First-principles data

compound  symmetry  case  theory  remark  result
monoclinic Ga2 O7 V2(1 1 0) surface  C2/m  14.6 Å film  HISS  -  net spin moment 0.18 Bohr magnetons per atom
trigonal Ac1 O6 Sc1 Te1  P312  -  EV93  doubtful  direction-averaged hole mass mh (harmonic mean) 1.606 m₀
tetragonal Au1 Ga1 Mg2 Sr1  I4mm  neutral Au-on-Ga antisite, 25-atom cell, from the pure elements  OFR2  doubtful: it includes the strain energy of another functional's geometry  ΔEf -0.70 eV
Cs2NaTiF6  Fm-3m  -  DFT-r2SCAN  -  mean density of states in a window of roughly ±0.4 eV centred on EF 0.420 states/eV per atom; electron spin polarization in an energy window around EF 100 %; highest spin moment of any atom 0.905 μ_B
monoclinic Al1 Ga1 S2 Se1  Cc  -  PET-OMat-S (machine-learned potential)  -  B0 27 GPa
hexagonal Al1 N1 Ti2  P63/mmc  H atom occupying a N lattice site, 1 in 8  DFT-r2SCAN  -  mean density of states in a window of roughly ±0.4 eV centred on EF 0.496 states/eV per atom
monoclinic Cr3 Cs1 Rb2 Se6  Cm  -  PBEsol+U  doubtful: it includes the strain energy of another functional's geometry  energy of mixing ΔE_mix (reference states: RbCrSe2 and CsCrSe2, both in space group R3m) 3.390 meV per atom
hexagonal Ni1 Sn1(10-10) surface  P63/mmc  13.6 Å film  DFT-r2SCAN  -  mean nearest-neighbour distance 2.537 Å; slab thickness between the outermost nuclei 12.06 Å; shortest interatomic contact 2.487 Å
Cu2CoGeS4  I-42m  Ga substituting for Ge, 1 in 4  DFT-r2SCAN  not the ground state  lattice parameter along the a axis 5.239 Å; c lattice constant 10.56 Å; mean distance between the dopant and its 4 nearest neighbours 2.288 Å; relative change in volume per atom -0.132 %
hexagonal As1 C1 Nb1 Ti1  P63mc  neutral As interstitial, 32-atom cell, from the pure elements  DFT-PBEsol  -  ΔEf 5.72 eV
Hf1 S2 Se2 V1  -  neutral vanadium vacancy in a sheet, 36-atom cell  optPBE-vdW  doubtful  WF 5.85 eV
tetragonal Ca1 In5 Zn1  P4/mmm  -  optB88-vdW  -  mean density of states in a window of roughly ±0.4 eV centred on EF 0.428 states/eV per atom
cubic Cd1 F6 Mg1 Rb2(1 1 0) surface  Fm-3m  9.0 Å film  HSE12s  -  calculated min. direct gap 5.377 eV
tetragonal Rh5 Sc1 Ti4  P4/mmm  -  DFT-r2SCAN  -  ΔEf -0.85 eV/atom
AuCu5  Cmmm  (100) surface, 3.7 Å film  DFT-PBEsol  -  surface energy per unit area 1.68 J/m^2
trigonal As2 Cd2 K1 Rb1(11-20) surface  P-3m1  9.0 Å film  HISS  -  electron affinity (EA) 2.74 eV
hexagonal As2 Ba1 Ca1(11-20) surface  P-6m2  11.8 Å film  HISS+SOC  -  calculated min. direct gap 0.683 eV
MgHgTe2  I-42d  (110) surface, 9.1 Å film  HISS  -  calculated min. direct gap 2.503 eV
tetragonal Cu4 K1 S3  P4/mmm  neutral Cu vacancy, 32-atom cell  DFT-PBEsol  -  mean density of states in a window of roughly ±0.4 eV centred on EF 0.554 states/eV per atom
hexagonal Ge3 Hf5  P63/mcm  Ti atom occupying a Hf lattice site (8-fold site), 10% Ti  DFT-HSE06  -  mean density of states in a window of roughly ±0.4 eV centred on EF 0.374 states/eV per atom
hexagonal Bi3 Sr5  P63/mcm  Y atom occupying a Sr lattice site (3-fold site), 1 in 20  DFT-HSE06  -  substitutional energy 0.57 eV
orthorhombic As2 Ga1 In1(1 1 0) surface  Amm2  8.7 Å film  PET-MAD-S 1.6 (machine-learned potential)  -  surface energy per unit area 0.39 J/m^2
Br3 Na1 Sn1  -  Cl atom occupying a Br lattice site (next to 3 Na and 3 Sn) in a sheet, 1 in 12  r²SCAN+D3(BJ)+SOC  -  substitutional energy -0.24 eV
tetragonal Ca5 Sr1 Zn4(1 1 0) surface  P4/mmm  7.8 Å film  DFT-HSE06  -  calculated band-gap energy 0.00 eV